Formula, Case, Method, Remark, log10 of the first-order rate constant for barrier crossing in 1/s at 100 °C, log10 of the first-order rate constant for barrier crossing in 1/s at 200 °C, log10 of the first-order rate constant for barrier crossing in 1/s at 300 °C, log10 of the first-order rate constant for barrier crossing in 1/s at 400 °C
amorphous SiO2 surface with 4.1 OH groups per square nanometer, "reaction O-H* + O-B(NMe2)2* → (O)2B(NMe2)* + HNMe2 (later ligand exchange; following O-H* + B(NMe2)3 → O-B(NMe2)2* + HNMe2; the grafted B is bonded to one O of the surface), calculated in a cell of 1.45 square nanometers", transition-state theory on HSE06-D3(BJ)//r2SCAN+rVV10, r2SCAN+rVV10 missed its lab check on barriers; one patch of a glass that a learned potential made, 3.1, 5.1, 6.4, 7.3